- transition state of the gas-phase addition MoO2(acac)2 + NH3 → Mo(NH2O)(acac)2(OH), singlet path, step 1 of 2; acac: acetylacetonate: ωB97X-D3(BJ) magnitude of the imaginary vibrational frequency 732 cm-1, d(Mo–N) of the additional bond between the reactants 2.99 Å, Mo–N Mayer BO (additional inter-reactant bond) 0.15, d(O–N) of the additional bond between the reactants 1.62 Å, O–N Mayer BO (additional inter-reactant bond) 0.66, total Hirshfeld charge of the reactant 1 fragment -0.45 e